Calculated properties

Fe5Co2PtNi2 [P4mm], Au substituting for Fe (next to 4 Co, 4 Fe and 4 Ni), 5% Au; PBEsol; density of states within about 0.4 eV of the Fermi level: 0.923 states/eV per atom; spin polarisation near the Fermi level: -50.15 %; net spin moment of the cell: 70.53 μB; largest spin moment on one atom: 2.756 μB
CrNiSe2 [P-3m1]; r2SCAN; density of states within about 0.4 eV of the Fermi level: 0.332 states/eV per atom; spin polarisation near the Fermi level: 87.28 %; largest spin moment on one atom: 3.001 μB
tetragonal nickel monoxide [I4/mmm], substitutional Fe on the Ni site (FeNi), under +2.4% of biaxial strain in the (001) plane, 25% Fe; WC (remark: not the ground state); density of states within about 0.4 eV of the Fermi level: 1.047 states/eV per atom; spin polarisation near the Fermi level: -48.32 %; net spin moment of the cell: 8.032 μB; largest spin moment on one atom: 3.528 μB
Si5C3Ge2 [R3m]; vdW-DF2; density of states within about 0.4 eV of the Fermi level: 0.237 states/eV per atom
hexagonal WNbS4 [P-6m2], neutral Nb-on-W antisite (NbW), 24-atom cell; vdW-DF-C09 (remark: doubtful); density of states within about 0.4 eV of the Fermi level: 0.473 states/eV per atom
monoclinic Ta2Zr4HfN7 [C2/m]; TPSS; density of states within about 0.4 eV of the Fermi level: 0.341 states/eV per atom
tetragonal Si3CGe2 [I-4m2], substitutional Al on the Si site (AlSi) (next to 4 Ge), 6.67% Al; GFN1-xTB (tight binding); density of states within about 0.4 eV of the Fermi level: 0.176 states/eV per atom
NbWSSe3 [P3m1]; LDA (remark: doubtful); density of states within about 0.4 eV of the Fermi level: 0.406 states/eV per atom
L12 PtAu3 [Pm-3m]; PBE (remark: doubtful); density of states within about 0.4 eV of the Fermi level: 0.438 states/eV per atom; energy of mixing from Au and Pt in the Fm-3m structure: 38.87 meV/atom
trigonal Ge2Si3C3Sn2 [P3m1], neutral Si vacancy defect (VSi) (site 3 of 3), 30-atom cell; r2SCAN (remark: doubtful); density of states within about 0.4 eV of the Fermi level: 0.123 states/eV per atom
hexagonal RuZrSi [P-62m]; PBEsol (remark: doubtful); density of states within about 0.4 eV of the Fermi level: 0.473 states/eV per atom
trigonal CuAl2 [P-3m1], substitutional Au on the Cu site (AuCu), under +2% of biaxial strain in the (0001) plane ({111} on the underlying cubic axes), 1 in 9; PBEsol; density of states within about 0.4 eV of the Fermi level: 0.294 states/eV per atom